orthorhombic PtF2Br2 (space group Cmmm) | DFT (LDA) | bulk elastic modulus 49 GPa
monoclinic MgCd3TeS2Se (space group Pm) | PET-MAD-S 1.6 (machine-learned potential) | shear modulus (VRH average) 14.71 GPa | VRH Young's modulus 40.15 GPa | highest Γ-point phonon frequency of the simulation cell 352.0 cm^-1 | energy relative to the composition-weighted average of MgCd3S3Se and MgCd3Te3Se in their Pm forms 22.48 meV/atom | Poisson's ratio from the Hill-averaged bulk and shear moduli 0.365 | isotropic aggregate VP 3.834 km/s
monoclinic intermetallic Pd2PtSn4 (space group C2/m) | DFT (PBEsol) | atomic volume 20.3 Å³ per atom
Sr2Zn2BiSbF2 (space group P4mm), on the lattice of Ba2Zn2BiSbF2 | hybrid DFT (HSE06) (remark: without LO-TO splitting) | highest-frequency Γ mode without LO–TO splitting 218 cm^-1
rhombohedral intermetallic W3Ta (space group R-3m), using the W3Fe cell parameters | hybrid DFT (HSE06) | density of states N(E) averaged over approximately EF ± 0.4 eV 0.297 states/eV per atom
hexagonal Ca3NiAl3Si2 (calcium nickel aluminum silicide) (space group P-62m) | DFT (PBEsol) | intrinsic resistivity at 300 K 33.3 micro-ohm cm
AsS2 (space group P21) | rVV10 | atomic volume 23.1 Å³ per atom
trigonal LiInO2 (lithium indium oxide) (space group P3m1), using the LiTlO2 cell parameters | hybrid DFT (HSE06) | theoretical minimum direct band gap 3.582 eV
rhombohedral Cd5SSe3Te (space group R3m) | Stillinger-Weber (force field) (remark: without LO-TO splitting) | highest-frequency Γ mode without LO–TO splitting 351 cm^-1
rhombohedral intermetallic Pt3Ag5 (space group R-3m) | DFT (r2SCAN) (remark: doubtful) | density of states N(E) averaged over approximately EF ± 0.2 eV 0.338 states/eV per atom
tetragonal Li2RaGeSe4 (space group I-42m) | DFT (PBEsol) | me* 0.39 m0
tetragonal intermetallic MgNbPt2 (space group P4/mmm) | AM05 | atomic volume 15.6 Å³ per atom
tetragonal Ta2Ge3 (tantalum germanide) (space group I4/mmm) | PET-OMat-S (machine-learned potential) | formation energy from the elements -0.08 eV per atom
scheelite-type CaMoO4, +2% (001) biaxial strain, out-of-plane dimension fixed | HSE06+BSE | binding energy of the lowest Q = 0 exciton 1.467 eV | excitation energy of the lowest-lying bright excitonic state 3.785 eV | n_BSE(589 nm) 2.084; vs measured: unstrained CaMoO4 (powellite, tetragonal, I41/a): refractive index 1.974 (at 589 nm)
rhombohedral SrNiF6 (strontium nickel fluoride) (space group R-3m) | vdW-DF2 | formation energy from the elements -2.71 eV per atom
CsRbKAt3 (space group C2/m) | DFT (PBEsol) | isotropic aggregate VP 1.843 km/s | S-wave velocity of the polycrystalline material 0.983 km/s | Debye temperature (elastic) 87.40 K